Ti4C2PS (space group P-6m2) was studied in SOGGA11, where its density of states within about 0.2 eV of the Fermi energy equals 0.464 states/eV per atom. Within r2SCAN, HfNb3Sn2 (space group Amm2) is found to have a density of states within about 0.2 eV of the Fermi energy of 0.649 states/eV per atom. SrSi2 (space group R-3m) was studied in HSE06, where its density of states within about 0.2 eV of the Fermi energy equals 0.137 states/eV per atom. Within r2SCAN, LaPd2B2C (space group I4/mmm) is found to have a density of states within about 0.2 eV of the Fermi energy of 0.336 states/eV per atom, a direction-averaged Drude plasma frequency of 4.758 eV, an in-plane Drude plasma frequency of 5.006 eV, an unscreened plasma frequency along c of 4.216 eV, a ρ0λ averaged over transport directions of 13.47 10⁻¹⁶ Ω m² and a (ρλ)_ab of 11.77 10⁻¹⁶ Ω m². Zr2B (space group R-3m) was studied in LDA, where its density of states within about 0.2 eV of the Fermi energy equals 0.602 states/eV per atom. Within HSE06, YTi2N3 (space group P-3m1) (with the lattice vectors of YHf2N3) is found to have a density of states within about 0.2 eV of the Fermi energy of 0.315 states/eV per atom. ordered Zr0.25Ti0.75Cu (space group P4mm) (with the lattice vectors of ZrTi3Au4) was studied in HSE06, where its density of states within about 0.2 eV of the Fermi energy equals 0.531 states/eV per atom. Within r2SCAN+SOC, Hf2WAl3 (space group R-3m) (+1.5% [0001] uniaxial strain) is found to have a density of states within about 0.2 eV of the Fermi energy of 0.581 states/eV per atom, a strain energy per atom of 2.929 meV/atom and a uniaxial stress (+ tensile, − compressive) of 3.587 GPa. Within HSE06, Ru3Ni (space group Pmm2) is found to have a density of states within about 0.2 eV of the Fermi energy of 0.752 states/eV per atom and an average Fermi velocity of 4.602 10⁵ m/s. ZrNiCuAl (space group F-43m) was studied in LDA, where its density of states within about 0.2 eV of the Fermi energy equals 0.427 states/eV per atom and its average Fermi velocity equals 3.883 10⁵ m/s. Within PBEsol+SOC, TaVPt6 (space group Cmmm) is found to have a density of states within about 0.2 eV of the Fermi energy of 0.662 states/eV per atom, a largest single-site spin moment (m_max) of 0.741 μ_B and a maximum on-site orbital magnetic moment (absolute value) of 0.018 μ_B. ScHfMo4 (space group F-43m) (at 2.5 GPa) was studied in optB88-vdW, where its density of states within about 0.2 eV of the Fermi energy equals 0.759 states/eV per atom. Y3Ni2CuAl3 (space group P-62m) was studied in TM, where its density of states within about 0.2 eV of the Fermi energy equals 0.680 states/eV per atom. Within vdW-DF-C09, rocksalt InP (biaxially strained by +0.5% in the (110) plane) is found to have a density of states within about 0.2 eV of the Fermi energy of 0.563 states/eV per atom, an average Fermi velocity of 7.341 10⁵ m/s, a strain energy per atom of 0.520 meV/atom and a mean in-plane stress σ∥ (positive = tensile) of 0.759 GPa. Ti5WAu2 (space group P-4m2) was studied in PBEsol, where its density of states within about 0.2 eV of the Fermi energy equals 0.751 states/eV per atom, its G_Hill equals 88.39 GPa, its VRH-averaged elastic modulus E equals 227.1 GPa, its C11 equals 324.4 GPa, its C12 equals 98.24 GPa and its C13 equals 98.26 GPa. Within WC, ZrSi2 (space group Cmcm) is found to have a density of states within about 0.2 eV of the Fermi energy of 0.232 states/eV per atom. HfZrMoCo (space group P4mm) was studied in r2SCAN+SOC, where its density of states within about 0.2 eV of the Fermi energy equals 0.842 states/eV per atom, its largest single-site spin moment (m_max) equals 1.275 μ_B and its maximum on-site orbital magnetic moment (absolute value) equals 0.059 μ_B. Within PBEsol, Mg4La2AlInO2 (space group I4/mmm) is found to have a density of states within about 0.2 eV of the Fermi energy of 0.235 states/eV per atom, a G_Hill of 44.42 GPa, a VRH-averaged elastic modulus E of 109.5 GPa, a C11 of 142.2 GPa, a C12 of 10.90 GPa and a C13 of 34.26 GPa. Within HSE06, Y2Ni2Te (space group P-6m2) is found to have a density of states within about 0.2 eV of the Fermi energy of 0.773 states/eV per atom. Within HISS, Sc2CoIn (space group P4/mmm) (-1.5% biaxial strain in the (100) plane, other dimensions held) is found to have a density of states within about 0.2 eV of the Fermi energy of 0.324 states/eV per atom, a spin polarization near EF of 5.05 %, a largest single-site spin moment (m_max) of 1.828 μ_B, a strain energy per atom of 5.046 meV/atom and a mean in-plane stress σ∥ (positive = tensile) of -2.968 GPa. Within PBEsol, MgHg2Sn2Se5 (space group R3m) is found to have a density of states within about 0.2 eV of the Fermi energy of 0.196 states/eV per atom. Within SCAN, BaHfSb2 (space group R-3m) (with the lattice vectors of BaHfAs2) is found to have a density of states within about 0.2 eV of the Fermi energy of 0.209 states/eV per atom and an average Fermi velocity of 7.093 10⁵ m/s. Within PBEsol, Ga2AlPSb2 (space group P3m1) (uniaxially strained by +1.5% along [1-100], zero transverse strain) is found to have a density of states within about 0.2 eV of the Fermi energy of 0.048 states/eV per atom, a strain energy per atom of 1.819 meV/atom and a uniaxial stress (+ tensile, − compressive) of 1.496 GPa. Within HSE06, ordered ScTe0.5S0.5 (space group R-3m) (with the lattice vectors of Y2TeS) is found to have a density of states within about 0.2 eV of the Fermi energy of 0.329 states/eV per atom and an average Fermi velocity of 2.646 10⁵ m/s. Within LDA, TaAu5 (space group C2/m) is found to have a density of states within about 0.2 eV of the Fermi energy of 0.457 states/eV per atom. Mg3IrGa3Ge2 (space group P-62m) was studied in mBEEF (remark: doubtful), where its density of states within about 0.2 eV of the Fermi energy equals 0.348 states/eV per atom. Ba2ZnIn3 (space group Cm) was studied in PBEsol+D3(BJ), where its density of states within about 0.2 eV of the Fermi energy equals 0.523 states/eV per atom. CMn2 (space group P-3m1) (with the lattice vectors of CV2) was studied in mBEEF, where its density of states within about 0.2 eV of the Fermi energy equals 0.643 states/eV per atom, its average Fermi velocity equals 3.164 10⁵ m/s, its spin polarization near EF equals -43.35 % and its largest single-site spin moment (m_max) equals 2.892 μ_B. Within HSE06, Ta2W3IrAl2 (space group P4mm) is found to have a density of states within about 0.2 eV of the Fermi energy of 0.425 states/eV per atom. Ti2SSe2Te (space group P3m1) was studied in rVV10, where its density of states within about 0.2 eV of the Fermi energy equals 0.413 states/eV per atom, its G_Hill equals 17.99 GPa, its VRH-averaged elastic modulus E equals 46.23 GPa, its C11 equals 97.59 GPa, its C12 equals 27.29 GPa and its C13 equals 14.17 GPa. Within PBEsol, Ta4Mo5 (space group P-3m1) is found to have a density of states within about 0.2 eV of the Fermi energy of 0.547 states/eV per atom. Within LAK, GaAl3N3Sb (space group P3m1) is found to have a density of states within about 0.2 eV of the Fermi energy of 0.123 states/eV per atom.